Ir2ZrHfSb2 (space group No. 6)
functional: r2SCAN+SOC
r2SCAN gap with the coupling: 1.51 eV

Mo2MgO7 (space group No. 14)
functional: r2SCAN+SOC
r2SCAN gap with the coupling: 4.05 eV